Task: estimate the r2SCAN meta-GGA result for Ta2B on Si(001).
Answer: interfacial energy γ 1.01 J m⁻²

Task: estimate the r2SCAN meta-GGA result for a film of Y3Si5 on silicon(111), with interfacial Bi.
Answer: interfacial energy γ 0.68 J m⁻²

Q: What does r2SCAN meta-GGA give for a film of lanthanum hexaboride on c-BN(001)?
A: The interfacial energy γ is 4.09 J m⁻².

Task: estimate the r2SCAN meta-GGA result for a film of RhPb on AlGaAs2(110).
Answer: interfacial energy γ 0.66 J m⁻²

Q: What does r2SCAN meta-GGA give for ZrMo2 on InGaP2(001)?
A: The interfacial energy γ is -0.31 J m⁻².

Task: estimate the r2SCAN meta-GGA result for a film of V3B2 on germanium(100).
Answer: interfacial energy γ 1.32 J m⁻²

Q: What does r2SCAN meta-GGA give for a film of nickel germanide on InGaAs2(001)?
A: The interfacial energy γ is 1.14 J m⁻².

Task: estimate the r2SCAN meta-GGA result for a film of iridium on Ga2AsP(001).
Answer: interfacial energy γ 0.90 J m⁻²